Calculations on the arsenic vacancy (V_As) in Ca3In2As4 (#58) (Wyckoff site 4g, x = 0.26, y = 0.57, z = 0, growth conditions minimizing the defect's E_form) with r²SCAN+rVV10 with HSE06 band edges yield a ΔHf (EF = E_VBM + Eg/2) of 1.41 eV.

Calculations on a magnesium-for-lanthanum substitution (Mg_La) in La2Zn2O5 (#62) (in the growth environment that most promotes this defect) with r²SCAN with HSE06 band edges yield a ΔHf (EF = E_VBM + Eg/2) of 0.18 eV.